We ran HSE on the (100) surface of MgPt5Ag2 (I4/mmm) (9.8 Å film) and found that its density of states within about 0.2 eV of the Fermi level is 0.413 states/eV per atom.
We ran HSE on the Mg3IrCu (100) surface (No. 63) (6.7 Å film) (remark: doubtful: the cell's symmetry or starting geometry may have kept it from a lower structure) and found that its density of states within about 0.2 eV of the Fermi level is 0.399 states/eV per atom.
We ran GGA-PBEsol on a (10-10)-oriented slab of Sr2Zn6Ga3 (about 13 Å thick (on the ordered crystal's own axes), with Tl for the outermost Ga) and found that its density of states within about 0.2 eV of the Fermi level is 0.375 states/eV per atom.
We ran HSE on the ZrPd2Zn2 (101) surface (No. 127) (10.6 Å film) and found that its density of states within about 0.2 eV of the Fermi level is 0.411 states/eV per atom.
We ran r2SCAN+SOC on the ZrIrSi (100) surface (No. 62) (6.5 Å film) and found that its density of states within about 0.2 eV of the Fermi level is 0.716 states/eV per atom.
When the Fe2CoPdNi2 (100) surface (No. 12) (15.1 Å film) is calculated with GGA-PBEsol, the density of states within about 0.2 eV of the Fermi level is 0.989 states/eV per atom, the spin polarisation near the Fermi level is -65.40 % and the largest spin moment on one atom is 2.977 μB.
When the SrMg6La5 (100) surface (No. 71) (8.3 Å film) is calculated with HSE, the density of states within about 0.2 eV of the Fermi level is 0.824 states/eV per atom.
We ran r²SCAN on the (100) surface of TaV2Co5 (I4/mmm) (7.2 Å film) and found that its density of states within about 0.2 eV of the Fermi level is 1.304 states/eV per atom.